Simulation summary

Calculations on Fe₁₁Si(010) [Cmmm, No. 65] (5.9 Å film) with HSE06 (remark: doubtful: it includes the strain energy of another functional's geometry) yield a surface energy of 2.27 J/m².